DFT results

Cmcm hafnium disilicide (010) deposited on Pnma nickel monosilicide (001) | r2SCAN+rVV10 | shortest film–substrate distance: 2.28 Å
ScTe3 (P21/m) | r2SCAN+rVV10 | V/N: 29.9 Å³ per atom
Dion–Jacobson RbLaNb2O7(001) (P4/mmm) | r2SCAN | ionization potential (IP): 4.41 eV
P21/c La2Si2O7(011) on Fm-3m LiBr(100) | r2SCAN+rVV10 | work of separation W_sep: 0.655 J/m² | shortest film–substrate distance: 1.82 Å | interface dipole potential step ΔV: -2.85 eV
I41/amd zirconium silicate (100) deposited on F-43m boron arsenide (111)B | r2SCAN+rVV10 with HSE06 band edges | valence band offset of ZrSiO4 with respect to BAs: -4.94 eV | conduction band offset of ZrSiO4 with respect to BAs: -0.207 eV
potassium tantalate/strontium titanate heterojunction, strained to Ba0.5Ca0.5TiO3 (001) | a dielectric-dependent hybrid+SOC (remark: this method failed a lab check: barrier for electrons) | conduction band offset of SrTiO3 with respect to KTaO3: 0.110 eV
Pm-3m cobalt aluminide (100) deposited on P4/mbm Ta3B2 (100) | r2SCAN+rVV10 | work of separation W_sep: 6.88 J/m² | shortest film–substrate distance: 1.99 Å | junction contact potential: 0.662 eV
R-3 yttrium iodide (0001) deposited on Pc Ag2ZnSiS4 (010) | r2SCAN+rVV10 with HSE06 band edges | valence band offset of YI3 with respect to Ag2ZnSiS4: -0.230 eV | conduction band offset of YI3 with respect to Ag2ZnSiS4: 0.170 eV
Imm2 SrSi6N8 (010) deposited on Pna21 zinc silicon nitride (010) | r2SCAN+rVV10 | work of separation W_sep: 2.56 J/m² | shortest film–substrate distance: 1.69 Å | interface dipole potential step ΔV: 0.0227 eV
P21/c tantalum oxynitride (11-1) deposited on P2/c magnesium tungstate (11-1) | r2SCAN+rVV10 | work of separation W_sep: 1.87 J/m² | shortest film–substrate distance: 1.92 Å | interface dipole potential step ΔV: 0.274 eV
P42/mnm tantalum dioxide (101) deposited on P-3m1 Sb2Te (0001), lattice match 2 | r2SCAN+rVV10 | work of separation W_sep: 0.811 J/m² | shortest film–substrate distance: 2.76 Å | junction contact potential: -1.00 eV
P4/mbm Nb3Si2(100) on Im-3m Fe(110), fit 2 | r2SCAN+rVV10 | work of separation W_sep: 4.27 J/m² | shortest film–substrate distance: 2.25 Å | junction contact potential: -1.55 eV
Hf4GaC2(0001) (P63/mmc) | r2SCAN | workfunction: 4.69 eV
P63/mmc magnesium (0001) deposited on P-62m palladium silicide (11-21) | r2SCAN+rVV10 | work of separation W_sep: 2.32 J/m² | shortest film–substrate distance: 2.51 Å | junction contact potential: -1.21 eV
P63mc CdS(10-10) on I41/amd ZrSiO4(100) | r2SCAN+rVV10 with HSE06 band edges | valence band offset of CdS with respect to ZrSiO4: 3.06 eV | conduction band offset of CdS with respect to ZrSiO4: -1.23 eV
I4/mmm Ba3In2O6 (001) deposited on P-3m1 CaMg2As2 (10-11) | r2SCAN+rVV10 with HSE06 band edges | valence band offset of Ba3In2O6 with respect to CaMg2As2: -2.27 eV | conduction band offset of Ba3In2O6 with respect to CaMg2As2: -1.99 eV
Pm-3m Cu3Au (110) deposited on Pnma Ir2Si (010) | r2SCAN+rVV10 | work of separation W_sep: 3.51 J/m² | shortest film–substrate distance: 2.32 Å | junction contact potential: -0.714 eV
PtSSe/ZrSeS heterobilayer | r2SCAN+rVV10 with HSE06 band edges (remark: this method failed a lab check: barrier for holes) | valence band offset of ZrSeS with respect to PtSSe: -0.193 eV
polar orthorhombic hafnia-structured zirconia (210)/indium (101) interface | r2SCAN+rVV10 with HSE06 band edges | barrier height Φ_Bn: 1.49 eV
monolayer HfS2 on ZrN(100) | r2SCAN+rVV10 with HSE06 band edges (remark: this method failed a lab check: a barrier's change between two contacts, against spectra) | barrier height Φ_Bn: 0.216 eV | barrier height Φ_Bp: 1.84 eV
Cmcm YGe3(010) on P4/mbm Nb3B2(100) | r2SCAN+rVV10 | work of separation W_sep: 3.32 J/m² | shortest film–substrate distance: 2.15 Å | junction contact potential: 0.782 eV
carbon monofluoride/WSeTe heterobilayer | r2SCAN+rVV10 | binding energy between the layers: 15.2 meV Å⁻² | interlayer distance: 3.32 Å
Pm-3m ScAl3(100) on F-43m AlSb(100) | r2SCAN+rVV10 (remark: this method failed a lab check: work of separation) | work of separation W_sep: 1.33 J/m²
Pm-3m LiTl (110) deposited on Ia-3 lanthanum oxide (110) | r2SCAN+rVV10 | shortest film–substrate distance: 1.82 Å | interface dipole potential step ΔV: 2.25 eV